First-principles data

With DFT (LDA), we obtain for a substitutional Pt impurity at the Pd site (site 4 of 5) in tetragonal MnPd14Cu [P4/mmm] (1 in 28) an electronic density of states near the Fermi level (within about 0.4 eV) of 1.414 states/eV per atom, a degree of spin polarisation around EF of 5.90 %, a total spin magnetic moment of the cell of 10.63 μ_B and a largest on-site spin moment of 3.955 μ_B. With DFT-HSE06, we obtain for the (101) tetragonal Zr4CoPd surface [P4/mcc] (8.2 Å film) (remark: doubtful: it includes the strain energy of another functional's geometry) a surface energy per unit area of 1.78 J m-2. Calculations on a neutral vacant Ag site in tetragonal AgCu2I4 [I-4] (35-atom cell) with DFT-PBEsol yield an electronic density of states near the Fermi level (within about 0.4 eV) of 0.790 states/eV per atom. Calculations on a neutral H interstitial in monoclinic strontium tin oxide (SrSnO3) [P2_1/m] (30-atom cell) with HSEsol yield a calculated max. energy gap near EF of 2.221 eV, a calculated occupied-unoccupied gap of 0.966 eV, a total spin magnetic moment of the cell of 1 μ_B and a largest on-site spin moment of 0.189 μ_B. When undoped SrSnO3 (Pnma) is measured, the band gap is 4.0 eV (approximate value). With DFT-r2SCAN, we obtain for tetragonal Cs2NaFeBr6 [I4/mmm] (remark: not the ground state) a largest on-site spin moment of 4.009 μ_B. Calculations on a substitutional Ag impurity at the Au site in tetragonal LaAu2ZnGa [I-4m2] (1 in 10) with DFT-HSE06 (remark: doubtful: it includes the strain energy of another functional's geometry) yield a ΔE_sub of 0.87 eV. With DFT-r2SCAN, we obtain for Bi substituting for Hf in HfNb4MoN6 [R3] (1 in 4) a unit-cell edge length a of 5.174 Å, a cell length c of 16.85 Å, an average of the 6 shortest interatomic distances from the doping site of 2.386 Å and a change in average atomic volume of 1.624 %. Calculations on the (101) surface of Mo2Ni [I4/mcm] (7.4 Å film) with DFT-PBEsol yield an electronic density of states near the Fermi level (within about 0.2 eV) of 1.159 states/eV per atom. Calculations on neutral Rh on the Mg site (13-fold site) in tetragonal Mg6RhAg [I4/mmm] (72-atom cell, from the pure elements) with r2SCAN+D3(BJ) (remark: doubtful) yield a formation energy of 0.14 eV. Calculations on a substitutional Bi impurity at the Ti site in triclinic Ca4TiN4 [P-1] (1 in 4) with r2SCAN+rVV10 yield a ΔE_sub of 6.64 eV. With SevenNet-0 (machine-learned potential), we obtain for the (110) surface of Ba2Hf3O8 [C2/m] (17.1 Å film) a surface energy per unit area of 0.75 J m-2. Calculations on a substitutional Pt impurity at the Fe site in rhombohedral bismuth iron oxide (1 in 8) with DFT (LDA) yield a calculated max. energy gap near EF of 0.388 eV and a calculated occupied-unoccupied gap of 0.000 eV. Calculations on a neutral vacant Hf site (site 1 of 4) in trigonal Hf4ZrS9Te [P3m1] (45-atom cell) with r2SCAN+D3(BJ) yield an electronic density of states near the Fermi level (within about 0.4 eV) of 0.054 states/eV per atom. Calculations on a neutral vacant N site in cubic Ti3AuN [Pm-3m] (35-atom cell) with r2SCAN+rVV10 yield an electronic density of states near the Fermi level (within about 0.4 eV) of 0.709 states/eV per atom, a degree of spin polarisation around EF of 28.36 %, a total spin magnetic moment of the cell of 8.32 μ_B and a largest on-site spin moment of 0.661 μ_B. With DFT-r2SCAN, we obtain for a substitutional Ir impurity at the Si site in hexagonal yttrium disilicide (YSi2) [P6/mmm] (1 in 24) a unit-cell edge length a of 4.062 Å, a cell length c of 4.002 Å, an average of the 3 shortest interatomic distances from the doping site of 2.295 Å and a change in average atomic volume of -0.128 %. Calculations on V3Mo8 [C2/m] with SOGGA11 yield an electronic density of states near the Fermi level (within about 0.4 eV) of 0.601 states/eV per atom.